Simulation summary

| Crystal | Space group | Method | Mean plasma frequency in r2SCAN [eV] |
|---|---|---|---|
| Ge2Sb2Te3 | No. 166 | r2SCAN, from the Fermi surface | 5.53 |
| Sn2As3 | No. 166 | r2SCAN, from the Fermi surface | 7.49 |
| Pb3As2 | No. 166 | r2SCAN, from the Fermi surface | 2.48 |
| CsBa2Ir | Cmcm | r2SCAN, from the Fermi surface | 2.11 |